Compound	Space group	System	Functional	Result
Mo3CrN4	P-6m2, no. 187	+0.8% equibiaxial strain in (0001)	PBEsol	D(E) averaged from about 0.2 eV below to about 0.2 eV above EF 0.524 states/eV per atom; E_strained − E_unstrained 2.819 meV/atom; mean in-plane stress (negative in compression) 5.691 GPa
HgMg3S4	Cm, no. 8	-	PBE	calculated Eg 1.68 eV